Calculations on a kink in the close-packed A ledge with a square microfacet on the (111) surface plane of Pt [Fm-3m] (from the unreconstructed (9 7 13) vicinal surface, kink spacing 6.9 Å, terrace width 9.3 Å) with r²SCAN+rVV10 on rescaled PBEsol geometries (remark: this method missed its lab check) yield a kink energy of 193 meV, an average distance between independent, thermally generated kinks as estimated at 25 °C of 250 nm, an average distance between independent, thermally generated kinks as estimated at 200 °C of 16 nm and an average distance between independent, thermally generated kinks as estimated at 400 °C of 4.1 nm.

With RPBE on rescaled PBEsol geometries, we obtain for a kink in the close-packed A ledge with a square microfacet on the (111) surface plane of Ir [Fm-3m] (calculated on vicinal (15 13 23) with 8.9 Å wide terraces and a kink–kink distance of 12.2 Å, no reconstruction) (remark: the same calculation in r2SCAN+rVV10 missed its lab check; not converged with the slab's thickness or the k-mesh) a kink energy of 228 meV, an average distance between independent, thermally generated kinks as estimated at 25 °C of 960 nm, an average distance between independent, thermally generated kinks as estimated at 200 °C of 36 nm and an average distance between independent, thermally generated kinks as estimated at 400 °C of 7.1 nm.